compound, case, method, remark, result
gas-phase dissociative ionization e⁻ + SiMe2(OtBu) → SiMe2 + OtBu⁺ (rearranged) + 2 e⁻, -, PBE0-D3(BJ)//ωB97X-D3(BJ), not checked against measurements, reaction threshold energy from thermochemistry at 0 K 9.73 eV
reaction Ru(CH2CHCH2)(cod)* → Ru(CH2CHCH2)* + cod* on Ru(0001), "cod: 1,5-cyclooctadiene", optB88-vdW//rev-vdW-DF2, "the same calculation in rev-vdW-DF2 missed its lab check; only an estimate, as no saddle converged", "intrinsic activation energy of the surface step, from the adsorbed reactant 1.25 eV"
a-HfO2 between two TiN(001) contacts, "interstitial O (3.2 Å into the electrode from the electrode's outer plane; nearest its centre are O at 0.0 Å, Ti at 1.9 Å and Ti at 1.9 Å) in a stack", PBEsol on r2SCAN geometries, "atoms' shifts narrowly missed their lab check; one small model of the interface; the stack has a lower, rebuilt form", "initial-state contribution to the defect-induced Ti 2p binding-energy shift ΔE_B, averaged over 2 atoms 1.9 Å from the defect center (algebraically lower of 2 distinct shifts at that distance) 0.17 eV; average initial-state Ti 2p BE shift due to the defect for the 2 atoms in the higher-valued of 2 groups 1.9 Å from its center 0.21 eV; initial-state shift in the 1s binding energy of one nitrogen atom caused by the defect centered 2.1 Å away -0.47 eV; change in N 1s binding energy on introducing the defect (initial-state model, 3-atom average at 2.2 Å from the defect centre) -0.42 eV; change in N 1s binding energy on introducing the defect (initial-state model, 8-atom average at 3.5 Å from the defect centre) 0.06 eV"
clean m-HfO2(-111), "Si atom (in Cl4Si2; bonded to 2 Cl and Si, and to O of the surface; one of 2 alike) of reacted Si2Cl6 (split into Cl4Si2 (on Hf and O) and 2 × Cl (on Hf)), surface concentration Γ = 0.76 nm⁻²", HSE06 ΔSCF on r2SCAN+rVV10 geometries, not checked against measurements; other products may be lower, Si 2p3/2 XPS chemical shift referenced to the Si atom bonded to Si and 3 Cl in the free Si2Cl6 molecule -1.15 eV